Task: estimate the HSE06 result for TlAu₄I₅ in P-42₁m.
Answer: theoretical E_g (direct) 1.97 eV

Q: What does r²SCAN give for MnAlSi in I4mm?
A: The theoretical E_g (direct) is 1.13 eV.